Computed values

| Compound | System | Functional | Remark | Atoms-in-molecules (AIM) charge on that oxygen atom [e] |
|---|---|---|---|---|
| interstitial O in amorphous In-Ga-Zn-O with an In:Ga:Zn atomic ratio of 1:3:6 | charge -1, with O bonded to Zn at 2.01 Å, Zn at 2.07 Å, Zn at 2.14 Å, In at 2.26 Å | r²SCAN | a learned potential made the glass | -1.13 |